4H-SiC, pair made of a B-on-Si substitution and a Sc-on-Si substitution, 4H polytype, charge -1, spin 1/2, on the hexagonal site of Si and the quasi-cubic site of Si, about Cs symmetry, nucleus: Sc with 5 C at 2.09 to 2.81 Å, part of the defect, 2.15 Å from the atom with the most spin by r2SCAN on HSE06 geometries (remark: not checked against measurements) -> ⁴⁵Sc quadrupolar coupling constant CQ 13.8 MHz
Zr(cyclo[CCHCHCHCH])Cl3 adsorbed on Si-terminated ZrSi2(021) (axes c < a < b) by rev-vdW-DF2 -> shortest C–Si bond length between adsorbate and surface 1.92 Å, shortest C–Zr bond length between adsorbate and surface 2.65 Å, largest Zr-C bond length inside the adsorbate 2.53 Å, longest intra-adsorbate C-C bond length 1.45 Å, largest Zr-Cl bond length inside the adsorbate 2.39 Å
zinc blende InP, pair made of a Be-on-In substitution and antisite P on the In sublattice, most favourable atomic arrangement for each defect charge by HSE06 -> relaxation volume ΔV_rel of the 0 charge state -36.5 Å3, min. slope of formation energy vs. (001) biaxial tensile strain across orientational variants of the defect, charge 0 141 meV/%, max. slope of formation energy vs. (001) biaxial tensile strain across orientational variants of the defect, charge 0 150 meV/%, strain sensitivity of the defect formation energy under [110] uniaxial tensile stress, signed minimum over orientations (q = 0) 34 meV/%, dE_f/dε for uniaxial stress ∥ [110] (ε > 0 in tension, q = 0, max. over orientations) 105 meV/%
TiC in Fm-3m, #225, V_Ti–O complex, O coordinated by 5 Ti and 2 C, host C displaced from the lattice sites by r²SCAN (remark: rough, from a coarse k-mesh) -> defect relaxation volume -2.7 Å3
an extra Cl atom in amorphous TaC, mean over cells, most stable site half filled in equilibrium with ideal Cl2 gas by RPBE on rescaled r2SCAN geometries (remark: not checked against measurements; the glass itself settled at a site, which makes this unsure; a cell of the glass isn't fully settled; a most stable site has a host atom moved to another place, and a lower one may have been missed; a site's energy may be too low, if the glass itself settled; a learned potential made the glass) -> base-10 logarithm of the gas pressure in bar at 25 °C 6.3, base-10 logarithm of the gas pressure in bar at 100 °C 6.9, base-10 logarithm of the gas pressure in bar at 400 °C 7.8
thermal atomic layer deposition of MoSi2 on the Si-terminated (10-11) surface of hexagonal MoSi2 using sequential MoCl5, SiH4 and H2 pulses, doses: 10 Pa for 2 s then 100 Pa for 10 s then 100 Pa for 10 s, with 5 s purges by a mean-field microkinetic model on RPBE//rev-vdW-DF2 (worse than guessing on published processes) (remark: this model missed its lab check; some by-products' volatility is assumed; saturation is unsure, as dense layers rebuild the surface; no growth of MoSi2; that may be false, as this functional puts deposition too far uphill; the amount may depend on the film's assumed reach) -> net Si deposition per ALD cycle at 300 °C -0.058 atoms/nm²
B diffusion along the Σ5 (210)[001] symmetric tilt grain boundary in fcc Ir by r²SCAN (remark: this method missed its lab check) -> diffusion activation energy along [001], including any defect formation 1.54 eV, diffusion activation energy along [1-20], including any defect formation 2.02 eV, activation energy in the easiest direction minus the bulk value -0.86 eV, lowest grain-boundary diffusion activation energy relative to bulk, including the segregation energy -2.71 eV
a single Mg adatom on bare TaC(100) by r2SCAN+rVV10 -> d_min(adatom–C) at the lowest-energy adsorption site 2.18 Å, adsorption height at the most stable site, measured from the clean surface's topmost atom 2.15 Å, Bader charge at the most stable site 0.77 e, adatom local spin magnetic moment, magnitude, by Hirshfeld analysis at the energetically most favorable site 0.00 μB
pristine Ni(111), ordered monolayer of the alkyne C20H38 (R-C≡CH → RCC* + ½ H2, R = octadecyl), coverage 3.85 molecules nm⁻², 1 per surface cell by rev-vdW-DF2 (remark: not checked against measurements) -> ΔE_rxn per molecule (vs uncoated surface + gas, negative if favourable) -3.36 eV, grafting energy per unit area from the vapour onto the ungrafted surface (negative = favourable) -12.9 eV/nm², work function of the unfunctionalized surface 5.38 eV
amorphous In-Ga-Zn oxide (In:Ga:Zn = 1:3:6), O atom (bonded to 1 Ga and 3 Zn; 3.57 Å from the defect) at an O vacancy holding two H (charge +2; as one H on metal and a hydroxyl; the missing O was bonded to 1 Ga and 3 Zn; nearest metals Ga at 1.6 Å, Zn at 2.1 Å, Zn at 2.1 Å, Zn at 2.6 Å and In at 3.4 Å) by HSE06 on r2SCAN geometries (remark: such values missed their lab check; a learned potential made the glass) -> electric quadrupole coupling constant C_Q of the O-17 nucleus -2.18 MHz
ZnS(110) (B3 structure) with a partially dissociated H2S layer (1:1 with surface Zn, one-third present as SH + H), band of the S-H stretch of hydrogen-bonded SH2 bonded to Zn (the lower in wavenumber of 2 such; one mode per cell) at the reacting site after the step S-H* + MoO2Cl2 → S-MoO2Cl* + HCl, A_cell = 1.2 nm² by rev-vdW-DF2 (remark: the product may have lower forms) -> harmonic frequency 2182 cm-1
W at the Mo(001)/TiN(001) coincidence interface, Mo-site substitutional solute 3.1 Å off the interface plane, 1 solute per 0.79 nm², 8:9 surface-cell ratio, 45° in-plane rotation, TiN under -0.7% and -0.7% strain by r²SCAN (remark: not checked against measurements; an idealized interface, with no sites tried inside the TiN) -> energy of the segregated solute minus that of the solute on a substitutional site in bulk Mo 0.15 eV